DFT results

* hexagonal Ta2Ni3Al in P63/mmc, No. 194: PBEsol formation energy from the elements -0.38 eV/atom
* trigonal Mg3Y3PdGa2 in P31m, No. 157: AM05 DOS within ~0.4 eV of E_F 0.737 states/eV per atom
* rhombohedral Mg4Pt3(0001) slab in R-3m, No. 166, 21.2 Å thick film: r2SCAN mean nearest-neighbour (NN) spacing 2.668 Å, distance between the top and bottom atomic planes of the slab 19.51 Å, shortest interatomic distance d_min 2.657 Å
* 2H-TaS2 in P63/mmc, Sn substituting for S, 6.25% Sn: r2SCAN+D3(BJ) (remark: doubtful: the average over energy may be far from the value at the Fermi level itself, and can even change the other way) DOS within ~0.4 eV of E_F 0.442 states/eV per atom
* tetragonal V5Al3(100) slab in I4/mmm, No. 139, 3.7 Å thick film: r2SCAN DOS within ~0.2 eV of E_F 1.143 states/eV per atom
* hexagonal LaZnSi in P63/mmc, No. 194: r2SCAN+rVV10 formation energy from the elements -0.73 eV/atom
* CaZrP2 in R3m, (11-20) surface, 7.6 Å film: PET-OMAD-S (machine-learned potential) surface formation energy 1.09 J m-2
* tetragonal Mg4Sc5Ni in P4/mmm, No. 123: SevenNet-0 (machine-learned potential) (remark: doubtful: it relaxed to a cell whose proportions differ from the given one's by over 8%; without LO-TO splitting) ω_max(Γ) 194 cm-1
* tetragonal Mn2Au3Al(110) slab in P4mm, No. 99, 7.1 Å thick film: optB88-vdW work function 4.71 eV
* tetragonal Y5Sc4In4 in I4/m, No. 87: LDA DOS within ~0.4 eV of E_F 1.174 states/eV per atom
* B11 TiAg in P4/nmm, (101) surface, 8.1 Å film: PBEsol (remark: doubtful) DOS within ~0.2 eV of E_F 0.957 states/eV per atom
* monoclinic Cu4Si2SeS5 in Cm, No. 8: HSE06 mean atomic volume 18.3 Å3/atom